DFT results

compound & symmetry & case & theory & remark & result \\
\hline
Cd2ZnSe2S & Cmc21 & mobile holes (h⁺) & r2SCAN with spin–orbit coupling & - & Seebeck coefficient at 300 K (doping 1e+18 per cm³) 480 μV/K; Seebeck coefficient at 300 K (doping 1e+19 per cm³) 291 μV/K; Seebeck coefficient at 300 K (doping 1e+20 per cm³) 142 μV/K; Seebeck coefficient at 300 K (doping 1e+21 per cm³) 50 μV/K \\
BaCaGaF7 & P2/c & - & r²SCAN & - & energy of formation -3.75 eV per atom \\
CaNb3O8 & Cm & - & r²SCAN & - & volume 14.4 Å³ per atom \\
La3Ni2O7 & Cmcm & at 300 K & r2SCAN+U & - & frequency below which heat is carried in 100 nm grains (50%) 108 cm-1; frequency below which heat is carried in 100 nm grains (90%) 530 cm-1 \\
TiSiO4 & F-43m & - & r²SCAN & signs depend on the cell's orientation & Pockels coefficient (r41) -4.63 pm/V \\
Ba6Te5S & C2/m & - & r2SCAN+rVV10 & - & vibrational free energy (50 K) 15 meV/atom; vibrational free energy (100 K) 6 meV/atom; vibrational free energy (200 K) -26 meV/atom; vibrational free energy (298 K) -71 meV/atom; vibrational free energy (600 K) -252 meV/atom; vibrational free energy (1000 K) -552 meV/atom \\
CdAl4As4S & R3m & - & r²SCAN & - & largest Pockels coefficient 1.66 pm/V; largest n3r 35.1 pm/V; largest n3r over the permittivity along the field 3.47 pm/V \\
Ba2SrF6 & Immm & conduction-band electrons & r2SCAN with spin–orbit coupling & - & highest power factor over relaxation time (300 K) 3.4 ×10¹⁰ W/(m K² s); highest power factor over relaxation time (600 K) 11 ×10¹⁰ W/(m K² s); highest power factor over relaxation time (900 K) 21 ×10¹⁰ W/(m K² s) \\
Sr6Ni5O15 & R32 & - & r2SCAN+U & - & highest mode slope 5.4 cm-1/GPa; highest mode Gruneisen parameter 0.91; least Gruneisen parameter of modes from 50 cm-1 0.46; bulk modulus 115 GPa \\
SrLa3Mn3CrO12 & R3 & - & r2SCAN+U and HSE06 & - & strongest infrared line 385 cm-1; strongest infrared line's intensity 5507 km/mol; total infrared intensity 26825 km/mol; highest polar longitudinal frequency 727 cm-1 \\
SmAu2Si2 & I4/mmm & - & r²SCAN & - & resistivity rise at 300 K 0.36 % per K; resistivity at 77 K 2.9 μΩ cm; resistivity of 8nm wire along best of three axes at 300 K 32 μΩ cm; current weighted mean free path at 300 K 11 nm; Drude lifetime at 300 K 11 fs; electronic thermal conductivity by Wiedemann Franz at 300 K 46 W/(m K) \\
PrOI & P4/nmm & T = 300 K & r2SCAN+rVV10 & - & median free path (heat carriers) 27 nm; median speed (heat carriers) 2.1 km/s; median lifetime (heat carriers) 14 ps \\
Ag4CdGe2S7 & Cc & - & r²SCAN & - & mean on site force constant (Ag) 44 N/m; mean on site force constant (Cd) 87 N/m; mean on site force constant (Ge) 239 N/m; mean on site force constant (S) 135 N/m \\
L12 Mn3Ge & Pm-3m & manganese 2p core state, reference: ferromagnetic MnP, in space group 62 & r²SCAN & - & binding energy from the Fermi level 638.43 eV; binding energy shift -0.27 eV; initial state part of the shift -0.56 eV; screening part of the shift 0.30 eV \\
CuZn2AlSe4 & I-42m & - & r²SCAN & signs depend on the cell's orientation & piezoelectric strain coefficient (d14) -1.1 pC/N; piezoelectric strain coefficient (d36) -0.6 pC/N \\
Ca3Fe2N4 & Imm2 & at 600 K & r²SCAN & - & cubic forces at classical thermal displacements percent of harmonic 23; four phonon percent of heat carrying phonons scattering 22; tunnelling percent of conductivity 21 \\
LaS2 & Pnma & - & r²SCAN & - & powder d 0.00 pm/V; largest d with pump and harmonic polarised alike 0.00 pm/V \\
Cr2(SO4)3 & R-3 & - & r2SCAN+U & - & isochoric specific heat at 298 K 0.669 J/(g K) \\
CuAlCl4 & P-42c & T = 300 K & r²SCAN & - & lattice thermal conductivity (a) 0.50 W/(m K); lattice thermal conductivity (b) 0.50 W/(m K); lattice thermal conductivity (c) 0.73 W/(m K) \\
LaCr3(BO3)4 & R32 & at 300 K & r2SCAN+U & - & frequency below which heat is carried in 100 nm grains (50%) 112 cm-1; frequency below which heat is carried in 100 nm grains (90%) 268 cm-1 \\
RuPS & P21/c & - & r²SCAN & - & vibrational free energy (50 K) 57 meV/atom; vibrational free energy (100 K) 57 meV/atom; vibrational free energy (200 K) 49 meV/atom; vibrational free energy (298 K) 34 meV/atom; vibrational free energy (600 K) -52 meV/atom; vibrational free energy (1000 K) -223 meV/atom \\
ZnBeS2 & R3m & T = 300 K & r²SCAN & - & frequency below which heat is carried (50%) 68 cm-1; frequency below which heat is carried (90%) 199 cm-1 \\
ordered Mg0.25Cd0.5Zn0.25Te & I-4 & - & r2SCAN+rVV10 and r2SCAN & - & elastic constant (C16) -0.1 GPa \\
Zr3GeO8 & I-42m & - & r²SCAN & - & mean linear thermal expansion (1300 K) 8.2 ppm/K \\